Simulation summary

| compound | theory | remark | Allen-Feldman thermal conductivity at 300 K [W/(m K)] | thermal diffusivity at 300 K [mm²/s] |
|---|---|---|---|---|
| a-(SiO2)0.606(B2O3)0.187(Al2O3)0.103(GeO2)0.103 | r2SCAN+rVV10 | a learned potential made the glass; this method failed its lab check; its conductivities tend to be low | 0.738 | 0.432 |
| a-(Ta2O5)0.264(Nb2O5)0.24(TiO2)0.4(Ga2O3)0.096 | r2SCAN+rVV10 | a learned potential made the glass; this method failed its lab check; its conductivities tend to be low | 0.739 | 0.334 |
| a-Ge28Sb36Se36 | r2SCAN+rVV10 | a learned potential made the glass; this method failed its lab check; its conductivities tend to be low | 0.163 | 0.119 |
| a-(SiO2)0.942(P2O5)0.058 | r2SCAN+rVV10 | a learned potential made the glass; this method failed its lab check; its conductivities tend to be low | 0.926 | 0.547 |
| a-(SiO2)0.726(K2O)0.191(P2O5)0.083 | r2SCAN+rVV10 | a learned potential made the glass; this method failed its lab check; its conductivities tend to be low | 0.588 | 0.343 |
| a-H40N30B20Si10 (density 1.727 g/cm³) | r2SCAN+rVV10 | a learned potential made the glass; this method failed its lab check; its conductivities tend to be low | 0.626 | 0.349 |
| amorphous Ti54Bi46 oxide | r2SCAN+rVV10 | a learned potential made the glass; this method failed its lab check; its conductivities tend to be low | 0.736 | 0.318 |
| a-Hf0.54Zr0.46O0.8N0.8 | r2SCAN+rVV10 | a learned potential made the glass; this method failed its lab check; its conductivities tend to be low | 0.873 | 0.358 |